DFT results

## RuTi [Pm-3m], Mn on Ru's site
r2SCAN results
QTAIM atomic charge q(Mn): -0.78 e
local magnetic moment on Mn: 0 μ_B
relaxation volume: -2.5 Å³
minimum Mn-Ti distance: 2.62 Å
minimum Mn-Ru distance: 3.06 Å

## Ta4N3 [I4/mmm], interstitial manganese diffusion, vacancy-ordered rock-salt structure
r2SCAN results
q_Bader(Mn) at the transition state: -0.23 e
magnetic moment of Mn at the transition state: 0 μ_B
relaxation volume at the saddle point: 20.0 Å³
shortest Mn-N interatomic distance at the saddle point: 1.87 Å
shortest Mn-Ta interatomic distance at the saddle point: 2.08 Å

## MoC [P-6m2], interstitial manganese diffusion
r2SCAN results
q_Bader(Mn) at the transition state: 0.20 e
magnetic moment of Mn at the transition state: 0.79 μ_B
relaxation volume at the saddle point: 13.3 Å³
shortest Mn-C interatomic distance at the saddle point: 1.95 Å
shortest Mn-Mo interatomic distance at the saddle point: 2.17 Å

## PtAl2 [Fm-3m], Mn_Al center
r2SCAN results
QTAIM atomic charge q(Mn): 0.86 e
local magnetic moment on Mn: 4.00 μ_B
relaxation volume: 1.4 Å³
minimum Mn-Pt distance: 2.59 Å
minimum Mn-Al distance: 2.96 Å

## added Mn atom in a-Si3N4, charge q = +1, average of all cells
r2SCAN results
remark: a learned potential made the glass
Bader charge of Mn at the transition state of migration: 1.07 e
total spin magnetic moment at the top of the migration barrier: 4 μ_B
shortest interatomic distance to Mn at the migration transition state: 1.93 Å
strain energy of the amorphous host at the migration saddle point: 3.50 eV